DFT results

PBE predicts that YGa2Al2N5 [Cm] (lattice parameters set to YSc2Al2N5 values) has a mean nearest-neighbor separation of 2.038 Å and an average of the 6 shortest interatomic distances from the Ga site of 2.239 Å.
PBEsol gives Au3Cu3Sn2 [Amm2] (+1.5% shear strain between [010] and [100]) a mean nearest-neighbor separation of 2.659 Å, a shortest Sn–X distance (X in the first shell) of 2.719 Å and a longest Sn–neighbour distance in the first coordination sphere of 3.087 Å.